Computed values

tungsten palladium carbide W4Pd2C3 (space group P63/mmc), (0001) facet by DFT-r2SCAN -> work function φ 4.0 eV
cesium scandium sulfide CsScS2 (space group C2/c) by DFT-r2SCAN -> volume 33 Å^3/atom
Os-Ir compound OsIr2 (space group I4/mmm), (001) facet by r2SCAN+rVV10 -> surface energy γ 3.5 J/m²
lead uranium oxide Pb2UO5 (space group P2/c) by HSE06+D3 -> calculated min. direct gap 3.06 eV, calculated Eg (with SOC) 2.83 eV, crystallographic density Dx 9.10 g/cm^3, energy relative to competing phases 33 meV atom⁻¹